| Formula | Symmetry | Method | Highest vibration at Γ, without the longitudinal shift [cm⁻¹] |
|---|---|---|---|
| Nb2FeAl3 | R-3m | DFT (r2SCAN) | 557 |